Simulation summary

DFT-PBEsol predicts that the (001) surface of NaMgAs in P4/nmm (14.2 Å film) has a VBM depth below vacuum of 3.02 eV.
DFT-PBEsol predicts that the (010) surface of silver sulphide (Ag2S) in Cmcm (13.9 Å film) has a VBM depth below vacuum of 5.76 eV.
revTPSS predicts that the Ag4WO4 (001) surface in I4/mmm (9.7 Å film) has a VBM depth below vacuum of 5.21 eV.
DFT-PBE gives the In2AlNAs2 (100) surface in Imm2 (5.8 Å film) a VBM depth below vacuum of 4.73 eV.
DFT-PBE gives a two-dimensional (2D) nanosheet of rhombohedral boron nitride (2 layers) (remark: doubtful) a VBM depth below vacuum of 5.73 eV.
MS2 predicts that a two-dimensional (2D) nanosheet of Sn2GeZnO4 in Pm (2 layers) (remark: doubtful) has a VBM depth below vacuum of 4.09 eV.
DFT-PBEsol gives a two-dimensional (2D) nanosheet of ordered In0.5Ga0.5Te (remark: doubtful) a VBM depth below vacuum of 5.28 eV.
AM05 gives the (110) surface of CsKSe in F-43m (8.5 Å film) a VBM depth below vacuum of 3.29 eV.
DFT-PBE gives the ordered Cd0.5Zn0.5S (11-20) surface in P3m1 (4.0 Å film) a VBM depth below vacuum of 6.26 eV.
rVV10 predicts that a two-dimensional (2D) nanosheet of ordered W0.5Mo0.5Te2 in Pmmn (1 layer) has a VBM depth below vacuum of 4.92 eV.
DFT-PBE gives the cubic gallium(III) nitride (110) surface (8.0 Å film) a VBM depth below vacuum of 5.69 eV. When GaN (P63mc) is measured, the ionisation energy is 7.5 eV (p-type; sum of electron affinity and band gap).
DFT-PBE gives the orthorhombic magnesium silicon nitride (100) surface in Pna21 (10.6 Å film) a VBM depth below vacuum of 4.78 eV.
DFT-r2SCAN predicts that the (11-20) surface of SiGe in P-6m2 (11.7 Å film, hydrogen-capped) has a VBM depth below vacuum of 4.60 eV.
DFT-r2SCAN predicts that the 4H-zinc sulphide (10-10) surface (16.7 Å film) has a VBM depth below vacuum of 6.07 eV. Measurements on ZnS (phase not stated) find an ionisation energy of 7.5 eV (photothreshold).
DFT-PBE gives a two-dimensional (2D) nanosheet of platinum(IV) sulfide (PtS2) a VBM depth below vacuum of 6.34 eV.
DFT-r2SCAN predicts that the ordered In0.5Ga0.5P0.25As0.75 (11-20) surface in R3m (4.1 Å film) has a VBM depth below vacuum of 5.47 eV.
PBE0@PBE gives the Mg2PBr (11-20) surface in R3m (12.7 Å film) a VBM depth below vacuum of 5.97 eV.
DFT-r2SCAN gives the (100) surface of YNbO4 in P21 (15.3 Å film) a VBM depth below vacuum of 7.06 eV.
HSE06@PBE gives a two-dimensional (2D) nanosheet of SnPtS2Se2 in Pm (1 layer) (remark: doubtful) a VBM depth below vacuum of 5.91 eV.
HSE06@PBE gives a neutral selenium antisite on the sulfur site (site 3 of 4) in a sheet of Sn3S4Se2 (27-atom cell) (remark: doubtful) a VBM depth below vacuum of 6.52 eV.
DFT-PBEsol predicts that the ordered In0.8Al0.2As0.4Sb0.6 (11-20) surface in R3m (4.5 Å film) has a VBM depth below vacuum of 5.05 eV.
HSE06@PBE predicts that the Mg3Cd3S3Te2Se (10-10) surface in P31m (19.5 Å film) has a VBM depth below vacuum of 6.40 eV.
PW91 predicts that the ordered ZnS0.5Se0.5 (11-20) surface in R3m (7.8 Å film) has a VBM depth below vacuum of 5.91 eV.
DFT-PBE predicts that the (001) surface of high-temperature clinoenstatite (magnesium metasilicate) (5.0 Å film) has a VBM depth below vacuum of 5.75 eV.